Formula	Case	Method	Remark	Result
the aqueous reaction H3PO4 + GeH(OH)(GeH3)2 → H2O + P(O)(OH)2(OGeH(GeH3)2)	undissociated molecules at 1 mol/L in pure water, no explicit solvent	r2SCAN-D4/SMD//B3LYP-D4	checked against only a few measurements	reaction free energy at 25 °C -8.7 kJ/mol
aqueous reaction H2O + Si(OH)2(NHSiH3)(OP(O)(OH)2) → SiH3(NH2) + Si(OH)3(OP(O)(OH)2)	undissociated molecules at 1 mol/L in pure water, no explicit solvent	LC-ωPBE-D3(BJ)/SMD//B3LYP-D4	checked against only a few measurements	reaction free energy at 25 °C -29.1 kJ/mol
the aqueous reaction H2O + Si(OH)3(CH2Cl) → CH3Cl + Si(OH)4	undissociated molecules at 1 mol/L in pure water, no explicit solvent	r2SCAN-D4/SMD//B3LYP-D4	checked against only a few measurements	reaction free energy at 25 °C -115.6 kJ/mol
reaction Si(CH<sub>3</sub>)(OSiH<sub>3</sub>)<sub>3</sub> + H<sub>2</sub>SO<sub>4</sub> → Si(CH<sub>3</sub>)(OSiH<sub>3</sub>)<sub>2</sub>(OS(O)<sub>2</sub>(OH)) + SiH<sub>3</sub>(OH) in aqueous solution	undissociated molecules at 1 mol/L in pure water, no explicit solvent	PBE0-D3(BJ)/SMD//B3LYP-D4	checked against only a few measurements	reaction free energy at 25 °C 16.8 kJ/mol
the aqueous reaction C2H10O3Si3 (SMILES C[Si]1(C)O[SiH2]O[SiH2]O1) + HF → SiF(CH3)2(OSiH2OSiH2OH)	undissociated molecules at 1 mol/L in pure water, no explicit solvent	ωB97M-V/C-PCM//B3LYP-D4	checked against only a few measurements	reaction free energy at 25 °C -19.7 kJ/mol
aqueous reaction HOOCCOOH + Hf(OH)3(OHf(OH)3) → Hf(OH)3(OC(O)(C(O)(OH))) + Hf(OH)4	undissociated molecules at 1 mol/L in pure water, no explicit solvent	ωB97M-V/C-PCM//B3LYP-D4	checked against only a few measurements	reaction free energy at 25 °C 10.7 kJ/mol
aqueous reaction H2O + [PH(O)2(OPH(O)2)]²⁻ → [PH(O)2(OH)]⁻ + [PH(O)2(OH)]⁻	undissociated molecules at 1 mol/L in pure water, no explicit solvent	PBE0-D3(BJ)/SMD//B3LYP-D4	checked against only a few measurements; continuum solvation is poor at so high a charge	reaction free energy at 25 °C -13.1 kJ/mol
aqueous reaction with reactants Si(OH)<sub>3</sub>(CH<sub>3</sub>) and NH<sub>2</sub>OH and products CH<sub>4</sub> and Si(OH)<sub>3</sub>(ONH<sub>2</sub>)	undissociated molecules at 1 mol/L in pure water, no explicit solvent	LC-ωPBE-D3(BJ)/SMD//B3LYP-D4	checked against only a few measurements	reaction free energy at 25 °C -78.8 kJ/mol
aqueous reaction with reactants HF and Si<sub>2</sub>H<sub>6</sub> and products SiH<sub>2</sub>F(SiH<sub>3</sub>) and H<sub>2</sub>	undissociated molecules at 1 mol/L in pure water, no explicit solvent	ωB97M-V/SMD//B3LYP-D4	checked against only a few measurements; the continuum hydrates HF too weakly	reaction free energy at 25 °C -80.7 kJ/mol; electronic reaction energy -77.2 kJ/mol
reaction H<sub>2</sub>SO<sub>4</sub> + In(OH)<sub>2</sub>(PH<sub>2</sub>)(H<sub>2</sub>O) → S(O)<sub>2</sub>(OH)(OIn(OH)<sub>2</sub>(H<sub>2</sub>O)) + PH<sub>3</sub> in aqueous solution	undissociated molecules at 1 mol/L in pure water, no explicit solvent	PBE0-D3(BJ)/SMD//B3LYP-D4	checked against only a few measurements	reaction free energy at 25 °C -54.9 kJ/mol
aqueous reaction H3PO4 + Al(OH)2(OAl(OH)2(H2O))(H2O) → P(O)(OH)2(OAl(OH)2(H2O)) + Al(OH)3(H2O)	undissociated molecules at 1 mol/L in pure water, no explicit solvent	ωB97M-V/C-PCM//B3LYP-D4	checked against only a few measurements	reaction free energy at 25 °C 3.6 kJ/mol
the aqueous reaction H2O + Ge(SiH3)2(OSiH3)2 → Ge(OH)(SiH3)(OSiH3)2 + SiH4	undissociated molecules at 1 mol/L in pure water, no explicit solvent	ωB97M-V/C-PCM//B3LYP-D4	checked against only a few measurements	reaction free energy at 25 °C -44.2 kJ/mol